Calculations on a C atom (in C4F3; bonded to F and C, and to N of the surface) of reacted hexafluorobutadiene (split into 3 × F (on Al) and C4F3 (on Al and N)) on pristine AlN(10-10) (coverage 1.08 × 10¹⁴ cm⁻²) with r2SCAN+rVV10 (remark: other products may be lower) yield a length of the C–F bond of 1.30 Å, a C–C bond length of 1.54 Å, a C–N bond length to the surface of 1.27 Å and a height along the surface normal, measured from the adsorbate-free slab's topmost heavy atom of 1.2 Å.